Calculations on a surface Hf atom (bonded to 6 O, and to Cl of the adsorbate; 1.4 Å below the adsorbate-free surface's top heavy atom; one of 4 alike) beside reacted WCl6 (split into Cl5W (on Hf and O) and Cl (on Hf)) on HfO₂(-111) (monoclinic, clean surface) (coverage 0.76 per nm²) with r2SCAN on r2SCAN+rVV10 geometries (remark: other products may be lower) yield a Hf Bader charge (ground state) of 2.62 e, an atoms-in-molecules (AIM) charge on Hf with the core vacancy present and its charge counted of 2.74 e and a full span of initial-state Hf 4f7/2 XPS shifts within the set of like atoms (highest − lowest) of 0.25 eV.